{"compound": "bare Cu(110) surface", "system": "adsorbed product of the step CoCp(CO)2 → Co(C5H5)(CO)* + CO*, coverage 0.93 per nm²", "method": "r²SCAN on r²SCAN+rVV10 geometries", "remark": "the product may have lower forms", "work function with the adsorbate [eV]": 4.08}
{"compound": "clean C54-TiSi2(001) slab", "system": "reacted WCl6 (split into Cl3W (on Si and Ti) and 3 × Cl (on Ti)), coverage 0.64 per nm²", "method": "r²SCAN on r²SCAN+rVV10 geometries", "remark": "the thin slab distorts; the surface is metastable, as it has a lower form; other products may be lower", "work function with the adsorbate [eV]": 5.22}